Calculated properties

Task: estimate the HSE result for a Ni dopant on a Si site in HfSiNO glass (atomic ratio Hf:Si:N:O = 18.2:18.2:18.2:45.5) (site average) (remark: this method missed its lab check in oxides; a learned potential made the glass).
Answer: vertical level above valence band (charge -1 to 0) 0.18 eV and vertical level below conduction band (charge -1 to 0) 4.17 eV

Q: What does HSE give for Pt in an interstitial position in ZrO glass (atomic ratio Zr:O = 33.3:66.7) (site average) (remark: this method missed its lab check; a learned potential made the glass)?
A: The vertical level above valence band (charge +1 to +2) is 1.06 eV, the vertical level below conduction band (charge +1 to +2) is 4.15 eV, the vertical level above valence band (charge +1 to 0) is 3.58 eV, the vertical level below conduction band (charge +1 to 0) is 1.63 eV, the vertical level above valence band (charge 0 to +1) is 1.11 eV and the vertical level below conduction band (charge 0 to +1) is 4.10 eV.